Simulation summary

With DFT (PBE), we obtain for rock-salt ZnO (001) (t_film = 8.7 Å) a mean nearest-neighbour distance of 2.153 Å, a slab thickness between the outermost nuclei of 6.532 Å and a shortest nearest-neighbor distance of 2.138 Å.
Calculations on monoclinic NaOH (P21/m) with HSE06@PBE yield a calculated maximum gap around the Fermi energy of 4.861 eV and a calculated occupied-unoccupied gap of 4.861 eV.